Computed values

Within DD-r2SCAN, Va(Hf) in o-HfO2 in Pca21 (net spin 1 μB at charge -3 and 0 μB at charge -4, in a metastable form at charge -4) (remark: one charge is never the lowest (negative U); such values missed their lab check) is found to have an emission FWHM at 0 K for electron capture in charge state -3 of 0.59 eV and an emission bandwidth at 0 K for hole capture by a center of charge -4 of 0.50 eV.